At the PBE level, ordered Zr0.5Hf0.5N (Pmmn) (uniaxially strained by -2.25% along [010]) shows an average DOS within approximately ±0.2 eV of the Fermi level of 0.252 states/eV per atom, an energy relative to the unstrained structure of 9.666 meV atom⁻¹ and a longitudinal stress in uniaxial tension (+) or compression (−) of -11.52 GPa. At the r2SCAN level, MgAgY (P-62m) (in the YAgGe lattice) shows an average DOS within approximately ±0.2 eV of the Fermi level of 0.879 states/eV per atom. According to r2SCAN, L12 Cu3Pd (-1% biaxial strain parallel to (111)) has an average DOS within approximately ±0.2 eV of the Fermi level of 0.343 states/eV per atom, a mean magnitude of the group velocity on the Fermi surface of 6.908 10⁵ m/s, an energy relative to the unstrained structure of 2.541 meV atom⁻¹ and a mean in-plane stress σ_∥ (positive = tensile) of -3.223 GPa. At the optB88-vdW level, ReSeTe (P-6m2) shows an average DOS within approximately ±0.2 eV of the Fermi level of 0.953 states/eV per atom, a C11 of 60.01 GPa, a C12 of 63.92 GPa, a C13 of 11.81 GPa, a C33 of 47.14 GPa and a C44 of 12.91 GPa. At the r²SCAN+rVV10 level, Nb2ZrHfN4 (Pmm2) (+2% (001) biaxial strain, out-of-plane dimension fixed) shows an average DOS within approximately ±0.2 eV of the Fermi level of 0.431 states/eV per atom. According to PBE+D3, Zn2Mg6CN (P4/mmm) (+1.6% (100) biaxial strain, out-of-plane dimension fixed) has an average DOS within approximately ±0.2 eV of the Fermi level of 0.332 states/eV per atom. According to WC, HfBaO2 (R3m) (remark: doubtful) has an average DOS within approximately ±0.2 eV of the Fermi level of 0.254 states/eV per atom. At the PBEsol level, ordered Hf0.5Ti0.5N (P-6m2) (-3% biaxial strain parallel to (11-20)) shows an average DOS within approximately ±0.2 eV of the Fermi level of 0.225 states/eV per atom, an energy relative to the unstrained structure of 39.72 meV atom⁻¹ and a mean in-plane stress σ_∥ (positive = tensile) of -21.14 GPa.